[r2SCAN + SOC] CoMnTe in Cmcm: m_orb(Mn) for M ∥ a = 0.030 μB, m_orb(Te) for M ∥ a = 0.030 μB, Co orbital moment for magnetization along the b axis = 0.039 μB, Mn orbital moment for magnetization along the b axis = 0.025 μB, Te orbital moment for magnetization along the b axis = 0.033 μB
[HSE06] PtSi3P2 in P1, V_P, position 1a, x/a = 0.94, y/b = 0.56, z/c = 0.6: donor level (+/0) above Ev = 0.27 eV, donor level (+/0) below Ec = 0.74 eV, acceptor level (0/-) above Ev = 0.47 eV, acceptor level (0/-) below Ec = 0.55 eV
[r2SCAN+rVV10] Ba3Au2Bi4 in C2/m: electric field gradient Vzz at Au = 25.2 ×10²¹ V/m², (Vxx − Vyy)/Vzz at the Au site = 0.58, absolute value of the nuclear quadrupole coupling constant of gold = 333 MHz, highest nuclear quadrupole resonance frequency of gold = 175 MHz
[r2SCAN shifted to the HSE06 gap + SOC] K2HfSnTe4 in P2/m: n at 589 nm = 2.69
[r2SCAN with HSE06 band edges] LaTaO4 in Cmc21, W on Ta's site (remark: further charges may be stable; The perfect crystal gains by a distortion that a defect or a carrier set off in another calculation, so it is probably unstable at 0 K, and these numbers are for the undistorted form): full width at half maximum of the emission band at room temperature for hole capture at charge 0 = 0.69 eV
[r2SCAN] ordered BeSe0.5S0.5 in P-4m2: highest linear electro-optical (Pockels) coefficient = 0.30 pm/V, max. electro-optic FOM (n³r) = 3.61 pm/V, maximum n³r/ε with ε along the applied field = 0.49 pm/V
[r2SCAN with HSE06 band edges] KTP-type RbTiO(PO4), Al_Ti, Wyckoff position 4a at (0.25, 0.76, 0.82), chemical potentials most favourable to the defect: formation energy in the +1 charge state with the Fermi level at the valence band maximum = 0.57 eV, formation energy in the 0 charge state with the Fermi level at the valence band maximum = 1.58 eV
[r2SCAN] Y3Ir2Ge4 in C2/m, 193Ir Mössbauer spectrum: Ir quadrupole splitting = 3.56 mm/s, electric field gradient Vzz at Ir = 22.3 ×10²¹ V/m², (Vxx − Vyy)/Vzz at the Ir site = 0.46
[r2SCAN] Na3MnV3S8 in R-3m: mean Bader charge on sodium atoms = 0.86 e, mean Bader charge on manganese atoms = 1.36 e, mean Bader charge on vanadium atoms = 1.57 e, mean Bader charge on sulfur atoms = -1.08 e
[HSE06] RbFeIO6 in P312: calculated minimum direct energy gap = 3.43 eV, calculated band gap in the presence of spin-orbit coupling = 3.12 eV
[r2SCAN with HSE06 band edges] Hf3O3N2 in Cm, Cl_O, Wyckoff position 2a at (0.91, 0, 0.82), chemical potentials most favourable to the defect: formation energy in the +1 charge state with the Fermi level at the valence band maximum = -0.94 eV, formation energy in the 0 charge state with the Fermi level at the valence band maximum = 2.33 eV, formation energy in the -1 charge state with the Fermi level at the valence band maximum = 5.89 eV
[HSE06 + SOC] Bi2Se3 in P21/m, electrons: thermopower S with 1e+21 carriers/cm³ at room temperature = -7 μV K⁻¹
[r2SCAN] KTlOs2O8 in C2/m, 189Os Mössbauer spectrum: Os quadrupole coupling constant = -11.55 mm/s, electric field gradient Vzz at Os = -16.2 ×10²¹ V/m², (Vxx − Vyy)/Vzz at the Os site = 0.40
[r2SCAN+rVV10] TaAs(001)/Nb5Te4(110) (remark: the work of separation and contact potential missed their lab checks): work of separation = 0.59 J m-2, d_min (film–substrate) = 2.88 angstrom, work function difference (film minus the substrate) = 0.27 eV
[r2SCAN] Zr2NiIr in P21/m: electric field gradient Vzz at Ir = 24.6 ×10²¹ V/m², (Vxx − Vyy)/Vzz at the Ir site = 0.27
[r2SCAN] Ba2LaPt in P4/nmm: electric field gradient Vzz at Pt = 4.41 ×10²¹ V/m², (Vxx − Vyy)/Vzz at the Pt site = 0.00